According to HSE06, YCr2AlO6 (#146) has a calculated band-gap energy of 4.22 eV.